## Ca3Ir2B in C2/c, neutral Ca vacancy (3-fold site), 24-atom simulation cell, with respect to the elemental phases
DFT-PBEsol results
formation energy: 2.27 eV

## SnO in Pca2_1, two-dimensional (2D) nanosheet, number of layers: 1
rev-vdW-DF2 results
electron affinity: 2.82 eV
observed: SnO (P4/nmm): electron affinity 3.8 eV (printed film about 4 nm thick, UPS)

## NbCl3I in C2/m, Te substituting for Cl (2-fold site), 1 in 18
rVV10 results
theoretical widest gap near the Fermi level: 0.597 eV
theoretical gap between filled and empty levels: 0.000 eV

## CoNiCu2 in P3m1, (11-20) surface, 7.4 Å film
MACE-MPA-0 (machine-learned potential) results
surface energy: 2.00 J/m²

## In3Ga2Al3As8 in P222, neutral As vacancy (next to 2 Al, 1 Ga and 1 In), supercell of 32 atoms
r2SCAN+D3(BJ)-ATM results
remark: doubtful
net spin moment of the cell: 0.333 μB
largest spin moment on one atom: 0.049 μB

## Mg2TiIr5B2 in P4/mbm, Nb substitutional on Ti, 1/4 substitution
BEEF-vdW results
density of states within about 0.4 eV of the Fermi level: 0.215 states/eV per atom

## RuCo2GeSi2 in P4mm
DFT-r2SCAN results
remark: doubtful
shear modulus (Hill average): 75.48 GPa
Young's modulus (Hill average): 203.5 GPa
elastic constant C11: 362.2 GPa
elastic constant C12: 130.1 GPa
elastic constant C13: 183.0 GPa
elastic constant C33: 292.4 GPa

## MnFePdNi in Cm, neutral Pd vacancy, supercell of 32 atoms
DFT-PBEsol results
remark: doubtful
net spin moment of the cell: 2.712 μB

## Cs2CaClI3 in Immm, (010) surface, 6.0 Å film
HSEsol results
remark: doubtful: it includes the strain energy of another functional's geometry
surface energy: 0.11 J/m²

## La8P4Se3 in C2/m
rev-vdW-DF2 results
density of states within about 0.4 eV of the Fermi level: 0.609 states/eV per atom

## D022 TaAl3, Fe substitutional on Al (site 1 of 2), 1/27 substitution
DFT-HSE06 results
density of states within about 0.4 eV of the Fermi level: 0.164 states/eV per atom
spin polarisation near the Fermi level: -4.44 %
net spin moment of the cell: 3.992 μB
largest spin moment on one atom: 3.438 μB

## BaAu2 in I4_1/amd, (100) face, 8.9 Å thin film
r2SCAN+SOC results
work function: 3.04 eV

## In5AlP4Sb2 in Pmm2, neutral Sb on the In site (next to 2 P and 2 Sb), supercell of 24 atoms
DFT-HSE06 results
theoretical widest gap near the Fermi level: 0.222 eV
theoretical gap between filled and empty levels: 0.222 eV
net spin moment of the cell: 0.000 μB
largest spin moment on one atom: 0.000 μB

## ScHfAg4 in P4/mmm, (101) face, 13.0 Å thin film
DFT (LDA) results
remark: doubtful: it includes the strain energy of another functional's geometry
surface energy: 2.01 J/m²

## Pd3In in P6_3/mmc, neutral Pd vacancy, supercell of 24 atoms
rVV10 results
density of states within about 0.4 eV of the Fermi level: 0.733 states/eV per atom

## BaCdCr2O8 in I-4m2
DFT-HSE06 results
lattice constant a: 7.523 Å
lattice constant c: 6.578 Å
density: 4.297 g/cm³
mean distance to the nearest neighbour: 1.783 Å
mean distance from Ba to its 8 nearest neighbours: 2.631 Å